{"formula": "mullite-type Bi₂Al₄O₉", "case": "biaxially strained by -2.25% in the (001) plane, cell otherwise fixed", "xc": "LAK", "electron effective mass [m_e]": 0.57}
{"formula": "monoclinic CuInBr₄", "sg": "C2/m, No. 12", "case": "at the lattice parameters of CuGaBr₄", "xc": "PBE+D3(BJ)", "remark": "doubtful", "electron effective mass [m_e]": 0.78}
{"formula": "SrAgSeH", "sg": "P4/nmm", "xc": "DFT (PBEsol)", "electron effective mass [m_e]": 0.18}
{"formula": "trigonal MgZn₅O₆", "sg": "P3̄m1, No. 164", "case": "-2% uniaxial deformation along [112̄0]", "xc": "WC", "electron effective mass [m_e]": 0.22}
{"formula": "hexagonal Y₃CCl₅", "sg": "P6̄2m, No. 189", "xc": "DFT (PBE)", "electron effective mass [m_e]": 0.45}
{"formula": "cubic Pb₂SnZrO₆", "sg": "Fm3̄m, No. 225", "xc": "mBJ", "electron effective mass [m_e]": 0.34}
{"formula": "cubic CsTlCl₃", "sg": "Fm3̄m, No. 225", "case": "biaxially strained by -3% in the (001) plane, cell otherwise fixed", "xc": "DFT (PBE)", "electron effective mass [m_e]": 0.25}
{"formula": "rhombohedral Ge₅Si₉", "sg": "R3m, No. 160", "case": "biaxially strained by +1% in the (101̄0) plane, cell otherwise fixed", "xc": "DFT (PBEsol)", "remark": "doubtful: the gap is so narrow that the bands may be inverted", "electron effective mass [m_e]": 0.27}
{"formula": "monoclinic YNbO₄", "sg": "P2₁, No. 4", "case": "biaxially strained by -3% in the (001) plane, cell otherwise fixed", "xc": "rev-vdW-DF2", "electron effective mass [m_e]": 1.25}
{"formula": "MgScGaO4", "sg": "R3m", "case": "-1.5% biaxial strain in the (0001) plane", "xc": "DFT (r2SCAN)", "electron effective mass [m_e]": 0.44}
{"formula": "InSe", "case": "isolated sheet, in-plane strain: -0.75%, biaxial", "xc": "DFT (PBE)", "electron effective mass [m_e]": 0.18}
{"formula": "Mo₂S₃Te", "case": "isolated sheet, in-plane strain: +1.5%, biaxial", "xc": "DFT (r2SCAN)", "electron effective mass [m_e]": 0.44}